First-principles data

aqueous-phase Si–H bond breaking induced by F⁻ in the SiH(SiH3)2–H cluster representing Si, 3 further explicit waters, etchant at 1 mol/L, associative path | ωB97M-V/C-PCM//B3LYP-D4 (remark: this method missed its lab check) | Gibbs energy of the reactant complex relative to the separated reactants (25 °C): 41.8 kJ/mol | Gibbs energy of the first transition state relative to the separated reactants (Si-F forms, 25 °C): 62.9 kJ/mol | Gibbs energy of the intermediate relative to the separated reactants (adduct, 25 °C): 51.1 kJ/mol | Gibbs energy of the second transition state relative to the separated reactants (Si-H breaks and H transfer, 25 °C): 114.9 kJ/mol | Gibbs energy of the product complex relative to the separated reactants (25 °C): -16.6 kJ/mol
HF-mediated In–N bond scission in the InN model cluster InCl2(H2O)-NH2 in water, 3 further explicit waters, etchant at 1 mol/L, a path on which the metal first binds the new group | r²SCAN-D4/SMD//B3LYP-D4 (remark: this method missed its lab check; includes the metal's uptake of water; the metal may hold too few waters) | Gibbs energy of the reactant complex relative to the separated reactants (25 °C): -40.0 kJ/mol | Gibbs energy of the first transition state relative to the separated reactants (In-F forms, 25 °C): -3.5 kJ/mol | Gibbs energy of the intermediate relative to the separated reactants (with the bond whole and a new group other than water on the metal, 25 °C): -43.2 kJ/mol | Gibbs energy of the second transition state relative to the separated reactants (In-N breaks, 25 °C): 16.4 kJ/mol | Gibbs energy of the product complex relative to the separated reactants (25 °C): -18.3 kJ/mol
the aqueous cleavage of the Ga-O bond of Ga(OH)2(H2O)-OZn(OH)(H2O)2 (a cluster model of an oxide of In, Ga, Zn or Sn, such as IGZO or ITO) by oxalic acid, 3 further explicit waters, etchant at 1 mol/L, a path on which the metal first binds the new group | ωB97M-V/SMD//B3LYP-D4 (remark: this method missed its lab check; includes the metal's uptake of water; the metal may hold too few waters; forms with a further bridge, which can be much lower, were left out) | Gibbs energy of the reactant complex relative to the separated reactants (25 °C): -38.4 kJ/mol | Gibbs energy of the first intermediate relative to the separated reactants (with the bond whole and a new group other than water on the metal, 25 °C): -47.6 kJ/mol | Gibbs energy of the second intermediate relative to the separated reactants (with the bond whole and a new group other than water on the metal, 25 °C): -69.4 kJ/mol | Gibbs energy of the third intermediate relative to the separated reactants (with the bond whole and a new group other than water on the metal, 25 °C): -38.7 kJ/mol | Gibbs energy of the product complex relative to the separated reactants (25 °C): -44.0 kJ/mol
wet-etch step in which aqueous OH⁻ breaks the Si-O bond of SiH(OSiH3)2-OSiH3 (a cluster representing HSQ), 3 further explicit waters, etchant at 1 mol/L, associative path | ωB97M-V/C-PCM//B3LYP-D4 (remark: this method missed its lab check) | Gibbs energy of the reactant complex relative to the separated reactants (25 °C): 39.7 kJ/mol | Gibbs energy of the first transition state relative to the separated reactants (Si-O forms and H transfer, 25 °C): 38.2 kJ/mol | Gibbs energy of the intermediate relative to the separated reactants (adduct, 25 °C): -4.2 kJ/mol | Gibbs energy of the second transition state relative to the separated reactants (Si-O breaks, 25 °C): 20.8 kJ/mol | Gibbs energy of the product complex relative to the separated reactants (25 °C): -10.3 kJ/mol
the aqueous cleavage of the Si-N bond of Si(OH)3-NHSiH3 (a cluster model of silicon nitride) by H2O2 (keeping its O-O bond), 3 further explicit waters, etchant at 1 mol/L, associative path | PBE0-D3(BJ)/SMD//B3LYP-D4 (remark: this method missed its lab check) | Gibbs energy of the reactant complex relative to the separated reactants (25 °C): 13.5 kJ/mol | Gibbs energy of the first intermediate relative to the separated reactants (adduct, 25 °C): 84.2 kJ/mol | Gibbs energy of the second intermediate relative to the separated reactants (adduct, 25 °C): 25.6 kJ/mol | Gibbs energy of the third transition state relative to the separated reactants (Si-N breaks, 25 °C): 40.6 kJ/mol | Gibbs energy of the product complex relative to the separated reactants (25 °C): -1.9 kJ/mol
Si-O bond cleavage in SiH3-OH by HF in aqueous solution, 3 further explicit waters, etchant at 1 mol/L, associative path | ωB97M-V/C-PCM//B3LYP-D4 (remark: this method missed its lab check) | Gibbs energy of the reactant complex relative to the separated reactants (25 °C): 14.5 kJ/mol | Gibbs energy of the first intermediate relative to the separated reactants (adduct, 25 °C): 60.6 kJ/mol | Gibbs energy of the second intermediate relative to the separated reactants (adduct, 25 °C): 6.1 kJ/mol | Gibbs energy of the product complex relative to the separated reactants (25 °C): 5.0 kJ/mol
aqueous-phase oxidation by the HO2⁻ anion of the Si-Si bond in SiH2-Si on a silicon (100) surface modeled by an edge of a ten-atom silicon cage with H termination, 3 further explicit waters, etchant at 1 mol/L, multistep oxidation | PBE0-D3(BJ)/SMD//B3LYP-D4 (remark: this method missed its lab check) | Gibbs energy of the reactant complex relative to the separated reactants (25 °C): 37.6 kJ/mol | Gibbs energy of the first transition state relative to the separated reactants (Si-O forms, 25 °C): 35.6 kJ/mol | Gibbs energy of the intermediate relative to the separated reactants (adduct, 25 °C): 17.7 kJ/mol | Gibbs energy of the second transition state relative to the separated reactants (Si-O forms, Si-Si breaks and O-O breaks, 25 °C): 40.7 kJ/mol | Gibbs energy of the product complex relative to the separated reactants (25 °C): -438.5 kJ/mol
aqueous cleavage of the Si-O bond of Si(C2H5)(OH)2-OSiH3 (a cluster model of a low-k film or a silane's monolayer) by F⁻, 3 further explicit waters, etchant at 1 mol/L, associative path | ωB97M-V/C-PCM//B3LYP-D4 (remark: this method missed its lab check) | Gibbs energy of the reactant complex relative to the separated reactants (25 °C): 17.1 kJ/mol | Gibbs energy of the first transition state relative to the separated reactants (Si-F forms, 25 °C): 55.7 kJ/mol | Gibbs energy of the intermediate relative to the separated reactants (adduct, 25 °C): 41.7 kJ/mol | Gibbs energy of the second transition state relative to the separated reactants (Si-O breaks, 25 °C): 64.7 kJ/mol | Gibbs energy of the product complex relative to the separated reactants (25 °C): 29.2 kJ/mol
H2SO4-assisted Si(NH2)2F-NHSiH3 + H2O reaction (aqueous Si–N cleavage, silicon nitride cluster model), 3 further explicit waters, etchant at 1 mol/L, its parts already together, associative path | ωB97M-V/C-PCM//B3LYP-D4 (remark: this method missed its lab check) | Gibbs energy of the reactant complex relative to the separated reactants (25 °C): 1.3 kJ/mol | Gibbs energy of the first intermediate relative to the separated reactants (adduct, 25 °C): -37.0 kJ/mol | Gibbs energy of the second transition state relative to the separated reactants (2 H transfers, 25 °C): -24.8 kJ/mol | Gibbs energy of the second intermediate relative to the separated reactants (adduct, 25 °C): -73.9 kJ/mol | Gibbs energy of the third transition state relative to the separated reactants (Si-O forms, 25 °C): -61.9 kJ/mol | Gibbs energy of the third intermediate relative to the separated reactants (adduct, 25 °C): -77.8 kJ/mol
the aqueous oxidation of the Si-C bond of SiF3-CH3 (a cluster model of a low-k organosilicate) by peracetic acid, 3 further explicit waters, etchant at 1 mol/L, multistep oxidation | ωB97M-V/SMD//B3LYP-D4 (remark: this method missed its lab check) | Gibbs energy of the reactant complex relative to the separated reactants (25 °C): 25.0 kJ/mol | Gibbs energy of the first transition state relative to the separated reactants (2 Si-O bonds form and H transfer, 25 °C): 76.1 kJ/mol | Gibbs energy of the intermediate relative to the separated reactants (adduct, 25 °C): 52.1 kJ/mol | Gibbs energy of the product complex relative to the separated reactants (25 °C): -308.1 kJ/mol
Ge–Si hydrolysis (cluster: GeH2(SiH3)-SiH3, model for: SiGe, reagent and solvent: water), 3 further explicit waters, in pure water, direct path with no adduct | ωB97M-V/C-PCM//B3LYP-D4 (remark: this method missed its lab check) | Gibbs energy of the reactant complex relative to the separated reactants (25 °C): 30.5 kJ/mol | Gibbs energy of the first transition state relative to the separated reactants (Ge-O forms and Ge-Si breaks, 25 °C): 205.0 kJ/mol | Gibbs energy of the intermediate relative to the separated reactants (with the bond broken and a new group on the center, 25 °C): 198.9 kJ/mol | Gibbs energy of the product complex relative to the separated reactants (25 °C): 33.5 kJ/mol
the aqueous cleavage of the Zn-O bond of Zn(OH)(H2O)2-OIn(OH)2(H2O) (a cluster model of an oxide of In, Ga, Zn or Sn, such as IGZO or ITO) by H2O2 (keeping its O-O bond), 3 further explicit waters, etchant at 1 mol/L, a path on which the metal first binds the new group | PBE0-D3(BJ)/SMD//B3LYP-D4 (remark: this method missed its lab check; includes the metal's uptake of water; the metal may hold too few waters; forms with a further bridge, which can be much lower, were left out) | Gibbs energy of the reactant complex relative to the separated reactants (25 °C): -9.0 kJ/mol | Gibbs energy of the first transition state relative to the separated reactants (Zn-O forms and 2 H transfers, 25 °C): 17.1 kJ/mol | Gibbs energy of the intermediate relative to the separated reactants (with the bond whole and a new group other than water on the metal, 25 °C): -5.0 kJ/mol | Gibbs energy of the second transition state relative to the separated reactants (Zn-O breaks, 25 °C): 27.5 kJ/mol | Gibbs energy of the product complex relative to the separated reactants (25 °C): 12.1 kJ/mol